Simulation summary

Formula; Theory; Remark; ΔE of reaction with adsorbates at infinite separation [eV]
dissociation of adsorbed C2H5 into adsorbed CH3 and adsorbed CH2 on the Ru/Si-terminated (110) surface of CsCl-type RuSi; optB88-vdW//rev-vdW-DF2; not checked against measurements; 0.85